According to r2SCAN, Mo substituting for Ti in Hf2TiInN in #123 (on 1 of 6 sublattice sites) has a substitution energy of 1.17 eV.
According to r2SCAN, TaWB2 in #6 has a crystallographic density Dx of 14.87 g/cm^3, an average nearest-neighbor distance of 2.118 Å, an average distance between W and its 7 nearest neighbours of 2.388 Å and an average distance between Ta and its 7 nearest neighbours of 2.394 Å.
At the optPBE-vdW level, a neutral Pd monovacancy (next to 4 Pd and 8 Zn) in TiPd3Zn2 in #123 (24-atom host supercell, chemical potentials taken from the elemental phases) (remark: doubtful: it includes the strain energy of another functional's geometry) shows a defect formation enthalpy ΔHf of 1.15 eV.
At the MS-PBEl level, Sn substituting for In in AuCuIn in I4mm (20% Sn) shows a near-Fermi-level density of states (DOS, window half-width ≈ 0.4 eV) of 0.304 states/eV per atom.
At the PBEsol level, the (101) surface of Tb2O2Te in I4/mmm (7.4 Å film) shows a near-Fermi-level density of states (DOS, window half-width ≈ 0.2 eV) of 2.447 states/eV per atom, an electron spin polarization in an energy window around EF of -99.91 % and a largest single-site spin moment (m_max) of 5.788 μB.
At the r2SCAN+D3(BJ) level, a neutral Ge-on-Ti antisite defect in Ti2Pd9Ge in #123 (48-atom host supercell, chemical potentials taken from the elemental phases) shows a defect formation enthalpy ΔHf of 0.99 eV.
According to r2SCAN, the (001) surface of CrB4 in Pnnm (8.5 Å film) has an E_surf of 3.22 J m⁻².
At the PBEsol level, a neutral Pt monovacancy in Ba2PtGa in #160 (28-atom host supercell, chemical potentials taken from the elemental phases) shows a defect formation enthalpy ΔHf of 2.25 eV.